1. Ga2O3 in the amorphous state, Ga atom (neighbours O at 1.80, 1.86, 1.87 and 1.87 Å; nearest metal Ga at 2.99 Å; 2.43 Å from the defect) at interstitial H (charge +1; as a hydroxyl; nearest metals Ga at 2.4 Å, Ga at 2.4 Å, Ga at 2.7 Å, Ga at 2.7 Å and Ga at 2.7 Å): r²SCAN (remark: such values missed their lab check; a learned potential made the glass) ⁷¹Ga QCC (C_Q) 13.2 MHz, η_Q 0.44
2. cubic cobalt disilicide in Fm-3m, isolated [100] wire in vacuum, 0.42 nm in diameter,, 6-atom Co2Si4 repeat unit: PBEsol on rescaled r2SCAN geometries maximum magnetic moment per atomic site 0.56 μ_B, minimum atomic magnetic moment m_min (negative when opposite to the largest moment) 0.02 μ_B, signed sum of atomic magnetic moments in the 6-atom cell 1.20 μ_B
3. amorphous Ta2O5 with a surface OH density of 4.7 nm⁻², surface Ta atom (bonded to 5 O; 3.6 Å below the surface's top heavy atom; one of 4 alike): r2SCAN ΔSCF on r2SCAN+rVV10 geometries (remark: its lab check passed, but had no case like this; one small patch, and a learned potential made the glass; the surface is metastable, as it has a lower form; less sure for a transition metal in a compound) Ta 4f7/2 core-level shift with respect to the substrate line -0.14 eV, initial-state component of the Ta 4f7/2 binding energy shift with respect to the substrate line -0.30 eV, ΔBE_final(Ta 4f7/2) vs. substrate peak 0.16 eV
4. *HCOOH → *CHOH + *O on CO*-precovered Rh(111), 6.0 CO* nm⁻², supercell area of 1.01 nm²: optB88-vdW//rev-vdW-DF2 (remark: the same calculation in rev-vdW-DF2 missed its lab check on clean surfaces' barriers; the clean surface's value is doubtful) change in transition-state energy from the clean surface, with both energies relative to the gas 0.01 eV
5. OH-terminated amorphous TiO2 (4.1 OH nm⁻²), tetrakis(dimethylamido)hafnium adsorbed on a full inhibitor layer of trimethoxy(propyl)silane (bound by Si(nPr)(OMe)3 + H* → SiC5H13O2* + CH4O; 2.0 per nm²), less one molecule per cell,, in-plane cell area 1.46 nm², pressure of the gas 10 Pa: transition-state theory on r2SCAN+rVV10 (remark: not checked against measurements; one patch of a glass that a learned potential made; with estimated vibrations) log10 of the equilibrium fractional coverage by the intact molecule at 250 °C, ignoring reactions -7.3
6. amorphous InGaZnO_x (In/Ga/Zn molar ratio 1/1/2), O atom (bonded to 1 In and 3 Zn at 1.96 to 2.22 Å), pristine structure from quench run 1: r²SCAN (remark: such values missed their lab check; a learned potential made the glass) ¹⁷O QCC (C_Q) -2.26 MHz, η_Q 0.83
7. an extra In atom in amorphous silicon oxycarbide with 9% C and no H, charge +1, Fermi level at mid-gap, mean over cells' lowest sites: PBEsol on r2SCAN geometries (remark: not checked against measurements; the glass is a bond-switching model) insertion energy relative to bulk In 0.54 eV, solution energy relative to a free In atom -2.18 eV
8. S at the [-111] Σ13 (431) symmetric tilt grain boundary in bcc Mo, solute swapped for a Mo atom 1.7 Å from the plane of the boundary, one per 1.01 nm² of boundary area: r²SCAN (remark: this method missed its lab check) energy change on moving the solute from a substitutional site in bulk Mo to the segregation site -1.67 eV
9. gas-phase dissociative electron attachment e⁻ + Si2H5(NiPr2) → SiH3SiHN(CH(CH3)2)2⁻ + H, parent molecule: (diisopropylamino)disilane: PBE0-D3(BJ)//ωB97X-D3(BJ) (remark: not checked against measurements) E_th (thermochemical, 0 K) 2.05 eV
10. clean Ir(111) surface, Cl atom (in BCl2; bonded to B, and to Ir of the surface) of reacted BCl3 (split into BCl2 (on Ir) and Cl (on Ir)), surface coverage 0.98 nm⁻²: PBEsol ΔSCF on r2SCAN+rVV10 geometries (remark: not checked against measurements; other products may be lower) Cl 2p3/2 core-level shift (CLS) from Cl bound to B in gas-phase BCl3 after conversion to the vacuum scale by adding the adsorbate-free surface's work function -2.02 eV
11. one Sb dopant at a first-layer Ti lattice site of the Ti(0001) slab: r2SCAN+rVV10 on rescaled rev-vdW-DF2 geometries (remark: the same calculation in rev-vdW-DF2 missed its lab check on pure metals; magnetic, but relaxed without spin) substitution energy of Sb for Ti (Sb referenced to gas-phase SbH3 minus 3/2 H2, Ti to solid Ti) -4.66 eV
12. gaseous TaCl5(NH3)⁻, doublet, anion of: amminepentachlorotantalum: ωB97X-D3(BJ) ZPE correction 1.219 eV